First-principles data

## OH-terminated amorphous SiO2 (4.1 OH nm⁻²), reaction O-H* + SiMe2Cl2 → O-SiMe2Cl* + HCl (first ligand exchange), cell area 1.45 nm²
HSE06-D3(BJ)//r²SCAN+rVV10 results
remark: not checked against measurements; one patch of a glass that a learned potential made
energy change on reactant adsorption (adsorbed minus separated): -0.94 eV
ΔE from infinitely separated reactants to infinitely separated products: -0.38 eV
net energy change from isolated reactants to isolated products at the most favorable site examined: -0.67 eV
reaction energy from isolated reactants to adsorbed products (before desorption): -0.70 eV
energy change on desorption of the product molecule (adsorbed → gas): 0.32 eV

## m-HfO2, N_i–Ta_Hf complex, charge +1, spin 1/2, about C1 symmetry, nucleus: O with 2 Hf at 2.07 Å and 1 Ta at 2.09 Å, 2.61 Å from the atom with the most spin
DFT-HSE06 results
remark: this charge is never the stable one
¹⁷O Fermi contact term: -7.86 MHz
¹⁷O anisotropic HFCC A_aniso (A∥ = A_iso + 2A_aniso): -4.52 MHz
spin density integrated over the atom's Voronoi cell: 0.025 electrons
s contribution to the site's PAW-sphere spin magnetisation: 0.001 electrons
p-orbital spin population in the atom's PAW sphere: 0.021 electrons